Formula, System, Method, Remark, Result
melt-quenched amorphous InGaZnO4 (quench rate 3 K/ps), "O atom (bonded to 2 In and 1 Zn; 3.69 Å from the defect) at interstitial H (charge +1; as a hydroxyl; nearest metals Ga at 2.3 Å, Ga at 2.4 Å, In at 2.6 Å, Ga at 3.0 Å and Ga at 3.0 Å)", r²SCAN, "not checked against measurements; a learned potential made the glass; without the cell's charged background, about 0.2 eV higher per unit of positive charge; with the core hole its sign may differ", initial-state contribution to the O 1s binding energy shift from the average over O atoms in the defect-free film -0.11 eV; initial-state oxygen 1s core-electron binding energy minus that of the same atom without the defect 0.01 eV
a-In–Ga–Zn–O with cation ratio In:Ga:Zn = 10:1:1, "O atom (bonded to 2 In and 2 Zn; 3.97 Å from the defect) at an O vacancy (charge +2; the missing O was bonded to 2 In and 1 Ga; nearest metals In at 2.0 Å, In at 2.2 Å, Ga at 2.3 Å, In at 3.6 Å and Zn at 3.8 Å)", r²SCAN, "not checked against measurements; a learned potential made the glass; includes a lasting rearrangement of the glass; without the cell's charged background, about 0.2 eV higher per unit of positive charge; with the core hole its sign may differ", initial-state contribution to the O 1s binding energy shift from the average over O atoms in the defect-free film -0.64 eV; initial-state oxygen 1s core-electron binding energy minus that of the same atom without the defect -0.10 eV
a-In–Ga–Zn–O with cation ratio In:Ga:Zn = 4:2:3, "O atom (bonded to 1 In and 3 Zn; 3.56 Å from the defect) at interstitial H (charge -1; as a hydroxyl; nearest metals Zn at 2.3 Å, Ga at 2.3 Å, Zn at 2.6 Å, Zn at 2.7 Å and In at 2.7 Å)", r²SCAN, "not checked against measurements; a learned potential made the glass; metals trap two of the electrons, and in HSE06 such forms are almost never as stable as charge +1; without the cell's charged background, about 0.2 eV higher per unit of positive charge; with the core hole its sign may differ", initial-state contribution to the O 1s binding energy shift from the average over O atoms in the defect-free film -0.34 eV; initial-state oxygen 1s core-electron binding energy minus that of the same atom without the defect -0.18 eV
a-InGaO (In:Ga = 1:2), "O atom (bonded to 1 In and 2 Ga; 3.62 Å from the defect) at interstitial H (charge -1; as H on metal; nearest metals In at 1.8 Å, Ga at 2.1 Å, Ga at 3.1 Å, Ga at 3.4 Å and Ga at 3.7 Å)", r²SCAN, "not checked against measurements; a learned potential made the glass; usually not the lowest form at this charge; without the cell's charged background, about 0.2 eV higher per unit of positive charge; with the core hole its sign may differ", initial-state contribution to the O 1s binding energy shift from the average over O atoms in the defect-free film 0.47 eV; initial-state oxygen 1s core-electron binding energy minus that of the same atom without the defect -0.26 eV
amorphous In-Ga-Zn oxide (In:Ga:Zn = 1:3:6), "O atom (bonded to 1 Ga and 3 Zn; 3.24 Å from the defect) at an O vacancy (charge 0; the missing O was bonded to 1 Ga and 3 Zn; nearest metals Zn at 1.4 Å, Zn at 1.6 Å, Zn at 2.0 Å, Ga at 2.5 Å and Zn at 2.9 Å)", r²SCAN, not checked against measurements; a learned potential made the glass; with the core hole its sign may differ, initial-state contribution to the O 1s binding energy shift from the average over O atoms in the defect-free film 0.47 eV; initial-state oxygen 1s core-electron binding energy minus that of the same atom without the defect 0.33 eV
am-In2O3, "O atom (bonded to 3 In; 2.92 Å from the defect) at interstitial H (charge -1; as a hydroxyl; nearest metals In at 2.7 Å, In at 2.7 Å, In at 2.8 Å, In at 3.0 Å and In at 3.1 Å)", r²SCAN, "not checked against measurements; a learned potential made the glass; it may ionize in a larger cell; metals trap two of the electrons, and in HSE06 such forms are almost never as stable as charge +1; without the cell's charged background, about 0.2 eV higher per unit of positive charge; with the core hole its sign may differ", initial-state contribution to the O 1s binding energy shift from the average over O atoms in the defect-free film 0.07 eV; initial-state oxygen 1s core-electron binding energy minus that of the same atom without the defect -0.06 eV
a-InZnO (In:Zn = 1:5), "O atom (neighbours Zn at 1.92 Å (which has 4 O), Zn at 1.98 Å (4 O), Zn at 2.01 Å (4 O), In at 2.25 Å (5 O)), quenched structure 1, no defects", r²SCAN, not checked against measurements; a learned potential made the glass, initial-state contribution to the O 1s binding energy shift from the average over O atoms in the defect-free film 0.06 eV
a-GaZnO (Ga:Zn = 1:1), "O atom (bonded to 1 Ga and 2 Zn; 2.96 Å from the defect) at an O vacancy (charge 0; the missing O was bonded to 2 Ga and 2 Zn; nearest metals Zn at 1.7 Å, Ga at 1.8 Å, Ga at 1.8 Å, Zn at 2.6 Å and Zn at 3.1 Å)", r²SCAN, not checked against measurements; a learned potential made the glass; with the core hole its sign may differ, initial-state contribution to the O 1s binding energy shift from the average over O atoms in the defect-free film -0.13 eV; initial-state oxygen 1s core-electron binding energy minus that of the same atom without the defect 0.09 eV
a-In–Ga–Zn–O with cation ratio In:Ga:Zn = 1:1:2, "O atom (bonded to 3 In; 3.34 Å from the defect) at an O vacancy (charge 0; the missing O was bonded to 1 In, 1 Ga and 2 Zn; nearest metals Zn at 1.6 Å, Zn at 1.7 Å, In at 2.1 Å, Ga at 2.9 Å and Ga at 3.7 Å)", r²SCAN, not checked against measurements; a learned potential made the glass; includes a lasting rearrangement of the glass; with the core hole its sign may differ, initial-state contribution to the O 1s binding energy shift from the average over O atoms in the defect-free film -0.21 eV; initial-state oxygen 1s core-electron binding energy minus that of the same atom without the defect 0.07 eV
a-In–Ga–Zn–O with cation ratio In:Ga:Zn = 1:1:4, "O atom (bonded to 1 Ga and 3 Zn; 2.93 Å from the defect) at an O vacancy holding one H (charge +1; as H on metal; the missing O was bonded to 1 In and 3 Zn; nearest metals Zn at 1.9 Å, Zn at 1.9 Å, Zn at 1.9 Å, In at 2.4 Å and Zn at 3.4 Å)", r²SCAN, "not checked against measurements; a learned potential made the glass; without the cell's charged background, about 0.2 eV higher per unit of positive charge; with the core hole its sign may differ", initial-state contribution to the O 1s binding energy shift from the average over O atoms in the defect-free film -0.10 eV; initial-state oxygen 1s core-electron binding energy minus that of the same atom without the defect 0.29 eV
a-InZnO (In:Zn = 1:1), "O atom (neighbours Zn at 1.93 Å (which has 5 O), Zn at 1.98 Å (4 O), Zn at 2.01 Å (4 O), In at 2.25 Å (6 O)), quenched structure 3, no defects", r²SCAN, not checked against measurements; a learned potential made the glass, initial-state contribution to the O 1s binding energy shift from the average over O atoms in the defect-free film -0.10 eV
amorphous In-Ga-Zn oxide (In:Ga:Zn = 1:4:1), "O atom (bonded to 2 Ga and 1 Zn; 3.28 Å from the defect) (the higher in shift of 2 such) at interstitial H (charge -1; as a hydroxyl; nearest metals Ga at 2.4 Å, Zn at 2.5 Å, Zn at 2.5 Å, Ga at 2.8 Å and In at 3.0 Å)", r²SCAN, "not checked against measurements; a learned potential made the glass; it may ionize in a larger cell; metals trap two of the electrons, and in HSE06 such forms are almost never as stable as charge +1; without the cell's charged background, about 0.2 eV higher per unit of positive charge; with the core hole its sign may differ", initial-state contribution to the O 1s binding energy shift from the average over O atoms in the defect-free film -0.49 eV; initial-state oxygen 1s core-electron binding energy minus that of the same atom without the defect -0.13 eV
a-In–Ga–Zn–O with cation ratio In:Ga:Zn = 2:1:3, "O atom (bonded to 2 In and 2 Zn; 3.01 Å from the defect) at interstitial H (charge -1; as a hydroxyl; nearest metals In at 2.5 Å, Zn at 2.7 Å, In at 2.8 Å, In at 2.8 Å and In at 3.1 Å)", r²SCAN, "not checked against measurements; a learned potential made the glass; it may ionize in a larger cell; metals trap two of the electrons, and in HSE06 such forms are almost never as stable as charge +1; includes a lasting rearrangement of the glass; without the cell's charged background, about 0.2 eV higher per unit of positive charge; with the core hole its sign may differ", initial-state contribution to the O 1s binding energy shift from the average over O atoms in the defect-free film 0.06 eV; initial-state oxygen 1s core-electron binding energy minus that of the same atom without the defect 0.10 eV
a-In–Ga–Zn–O with cation ratio In:Ga:Zn = 3:1:2, "O atom (neighbours Ga at 1.85 Å (which has 4 O), Zn at 2.04 Å (4 O), In at 2.19 Å (6 O)), quenched structure 1, no defects", r²SCAN, not checked against measurements; a learned potential made the glass, initial-state contribution to the O 1s binding energy shift from the average over O atoms in the defect-free film -0.28 eV
amorphous Ga2O3, "O atom (bonded to 2 Ga; to 3 Ga without the defect; 3.30 Å from the defect) at interstitial H (charge -1; as a hydroxyl; nearest metals Ga at 2.2 Å, Ga at 2.7 Å, Ga at 3.0 Å, Ga at 3.2 Å and Ga at 3.3 Å)", r²SCAN, "not checked against measurements; a learned potential made the glass; metals trap two of the electrons, and in HSE06 such forms are almost never as stable as charge +1; includes a lasting rearrangement of the glass; without the cell's charged background, about 0.2 eV higher per unit of positive charge; with the core hole its sign may differ", initial-state contribution to the O 1s binding energy shift from the average over O atoms in the defect-free film -0.52 eV; initial-state oxygen 1s core-electron binding energy minus that of the same atom without the defect -0.96 eV
a-In–Ga–Zn–O with cation ratio In:Ga:Zn = 2:1:1, "O atom (bonded to 2 In and 2 Ga; to 1 In and 2 Ga without the defect; 2.87 Å from the defect) at an O vacancy (charge +2; the missing O was bonded to 2 In and 1 Ga; nearest metals In at 2.3 Å, Ga at 2.4 Å, In at 2.4 Å, In at 2.7 Å and Ga at 3.5 Å)", r²SCAN, "not checked against measurements; a learned potential made the glass; includes a lasting rearrangement of the glass; without the cell's charged background, about 0.2 eV higher per unit of positive charge; with the core hole its sign may differ", initial-state contribution to the O 1s binding energy shift from the average over O atoms in the defect-free film 0.06 eV; initial-state oxygen 1s core-electron binding energy minus that of the same atom without the defect 0.43 eV
a-InGaO (In:Ga = 1:1), "O atom (bonded to 4 In; 3.23 Å from the defect) at an O vacancy holding one H (charge +1; as H on metal; the missing O was bonded to 2 In and 1 Ga; nearest metals In at 1.8 Å, In at 2.0 Å, Ga at 2.8 Å, In at 3.6 Å and Ga at 3.7 Å)", r²SCAN, "not checked against measurements; a learned potential made the glass; includes a lasting rearrangement of the glass; without the cell's charged background, about 0.2 eV higher per unit of positive charge; with the core hole its sign may differ", initial-state contribution to the O 1s binding energy shift from the average over O atoms in the defect-free film -0.36 eV; initial-state oxygen 1s core-electron binding energy minus that of the same atom without the defect 0.03 eV
amorphous In-Zn oxide (In:Zn = 1:2), "O atom (of a hydroxyl; neighbours Zn at 2.02 Å (which has 4 O), In at 2.16 Å (5 O), In at 2.34 Å (6 O); H at 1.010 Å; 1.01 Å from the defect) at interstitial H (charge +1; as a hydroxyl; nearest metals Zn at 2.4 Å, Zn at 2.6 Å, Zn at 2.6 Å, In at 2.7 Å and In at 2.8 Å)", r²SCAN, "not checked against measurements; a learned potential made the glass; without the cell's charged background, about 0.2 eV higher per unit of positive charge; with the core hole its sign may differ", initial-state contribution to the O 1s binding energy shift from the average over O atoms in the defect-free film 0.89 eV; initial-state oxygen 1s core-electron binding energy minus that of the same atom without the defect 1.04 eV
a-In–Ga–Zn–O with cation ratio In:Ga:Zn = 1:3:2, "O atom (bonded to 1 In, 1 Ga and 1 Zn; 3.49 Å from the defect) at interstitial H (charge -1; as a hydroxyl; nearest metals Ga at 2.4 Å, Zn at 2.5 Å, Zn at 2.5 Å, Zn at 2.7 Å and Ga at 2.7 Å)", r²SCAN, "not checked against measurements; a learned potential made the glass; metals trap two of the electrons, and in HSE06 such forms are almost never as stable as charge +1; includes a lasting rearrangement of the glass; without the cell's charged background, about 0.2 eV higher per unit of positive charge; with the core hole its sign may differ", initial-state contribution to the O 1s binding energy shift from the average over O atoms in the defect-free film -0.67 eV; initial-state oxygen 1s core-electron binding energy minus that of the same atom without the defect 0.17 eV
amorphous Ga-Zn oxide (Ga:Zn = 5:1), "O atom (bonded to 3 Ga; 3.98 Å from the defect) at an O vacancy holding two H (charge +2; as one H on metal and a hydroxyl; the missing O was bonded to 2 Ga and 2 Zn; nearest metals Ga at 1.8 Å, Zn at 2.2 Å, Ga at 2.3 Å, Zn at 2.5 Å and Ga at 3.2 Å)", r²SCAN, "not checked against measurements; a learned potential made the glass; without the cell's charged background, about 0.2 eV higher per unit of positive charge; with the core hole its sign may differ", initial-state contribution to the O 1s binding energy shift from the average over O atoms in the defect-free film 0.06 eV; initial-state oxygen 1s core-electron binding energy minus that of the same atom without the defect 0.26 eV
a-InGaO (In:Ga = 1:5), "O atom (bonded to 1 In and 2 Ga; 3.16 Å from the defect) at interstitial H (charge +1; as a hydroxyl; nearest metals In at 2.4 Å, Ga at 2.5 Å, In at 2.6 Å, Ga at 3.0 Å and Ga at 3.4 Å)", r²SCAN, "not checked against measurements; a learned potential made the glass; without the cell's charged background, about 0.2 eV higher per unit of positive charge; with the core hole its sign may differ", initial-state contribution to the O 1s binding energy shift from the average over O atoms in the defect-free film 0.14 eV; initial-state oxygen 1s core-electron binding energy minus that of the same atom without the defect -0.10 eV
a-InZnO (In:Zn = 2:1), "O atom (bonded to 2 In and 1 Zn; 2.47 Å from the defect) at interstitial H (charge -1; as H on metal; nearest metals Zn at 1.7 Å, In at 1.8 Å, Zn at 3.0 Å, In at 3.2 Å and In at 3.3 Å)", r²SCAN, "not checked against measurements; a learned potential made the glass; usually not the lowest form at this charge; without the cell's charged background, about 0.2 eV higher per unit of positive charge; with the core hole its sign may differ", initial-state contribution to the O 1s binding energy shift from the average over O atoms in the defect-free film -0.40 eV; initial-state oxygen 1s core-electron binding energy minus that of the same atom without the defect -0.05 eV
amorphous In-Ga-Zn oxide (In:Ga:Zn = 2:2:1), "O atom (bonded to 3 In and 1 Ga; 3.73 Å from the defect) at interstitial H (charge -1; as a hydroxyl; nearest metals In at 2.6 Å, In at 2.6 Å, In at 2.7 Å, Ga at 2.8 Å and In at 2.8 Å)", r²SCAN, "not checked against measurements; a learned potential made the glass; it may ionize in a larger cell; metals trap two of the electrons, and in HSE06 such forms are almost never as stable as charge +1; without the cell's charged background, about 0.2 eV higher per unit of positive charge; with the core hole its sign may differ", initial-state contribution to the O 1s binding energy shift from the average over O atoms in the defect-free film 0.01 eV; initial-state oxygen 1s core-electron binding energy minus that of the same atom without the defect 0.22 eV
amorphous Al2O3 on amorphous In3GaZn2O8, "model's only O atom bonded to two In, one Al and one Zn in the amorphous In3GaZn2O8 in a stack", PBEsol on HSE06 geometries, atoms' shifts narrowly missed their lab check; one small model of the interface, "O 1s binding energy shift in the initial-state approximation, relative to the average binding energy in the interior of the amorphous In3GaZn2O8 -0.12 eV"